formula; symmetry; system; functional; remark; principal ¹⁷⁷Hf hyperfine value (smallest in size) [MHz]; principal ¹⁷⁷Hf hyperfine value (middle in size) [MHz]; principal ¹⁷⁷Hf hyperfine value (largest in size) [MHz]
monoclinic HfO2; P21/c; Nb on Hf's site next to a vacancy of O, charge -1, spin 1, on the O site with 4 Hf at a mean 2.20 Å, about C1 symmetry, nucleus: Hf with 7 O at 2.04 to 2.28 Å, 3.32 Å from the atom with the most spin; HSE06 hybrid DFT; "hardly checked against measurements for such a metal; the isotropic part lacks core polarization"; 4.73; 5.15; 5.47